initially bare (110)-oriented rutile SnO2 after replacement of 7.0 × 10¹⁴ O atoms/cm² with 2 F per atom removed, reaction O(surface) + 2 HF(g) → 2 F(surface) + H2O(g), cell area 1.29 nm²; (RPA+rSE)@PBEsol//r2SCAN+rVV10 (remark: not checked against measurements; a rebuilt layer, which a real surface needn't reach; sensitive to the slab's thickness); average ΔE of reaction over the coverage range from zero to the present coverage: -1.21 eV
(2×1)-reconstructed Ge(100) with one Cl on every dimer atom after Cl→F exchange of 6.3 per nm², reaction Cl(surface) + 1/2 F2(g) → F(surface) + 1/2 Cl2(g), cell area 1.28 nm²; r2SCAN+rVV10 (remark: this method missed its lab check on metals); average ΔE of reaction over the coverage range from zero to the present coverage: -1.51 eV